Computed values

compound, symmetry, case, method, DOS within ~0.2 eV of EF [states/eV per atom]
Ge4MoZr, "Cmmm, orthorhombic", -, LDA, 0.391
In3SbSe2, "Immm, orthorhombic", under 0.5 GPa, HSE06, 0.234
Mo4N3, "I4/mmm, tetragonal", -, AM05, 0.879
VMo2, Cmcm, -, AM05, 0.571